Calculated properties

PBEsol on HSE06 geometries predicts that a Ga vacancy defect paired with a H interstitial in AsGa (charge -1, spin 1/2, about Cs symmetry, nucleus: As with 3 Ga at 2.43 to 2.46 Å, with the most spin, mean of 2 alike) (remark: probably depends on the cell's size) has an eQV_zz/h at the ⁷⁵As nucleus of 29.6 MHz and a net unpaired spin inside the atomic Voronoi polyhedron of 0.166 electrons.